{"formula": "Al2InRe", "sg": "#139", "case": "in the MnInAl2 lattice", "xc": "WC", "N(E) within ~0.2 eV of EF [states/eV per atom]": 0.623, "average vF [10⁵ m/s]": 3.398}
{"formula": "PtCu", "sg": "P4/nmm", "xc": "PBEsol", "V/N [Å³/atom]": 13.2}
{"formula": "SnCdPbS3", "sg": "#156", "case": "under biaxial strain of +0.75% in the (0001) plane", "xc": "HISS", "V/N [Å³/atom]": 23.7}
{"formula": "Sc2Ca3O6", "sg": "#139", "case": "at a pressure of 6 GPa", "xc": "PET-OMAD-S (machine-learned potential)", "V/N [Å³/atom]": 12.9}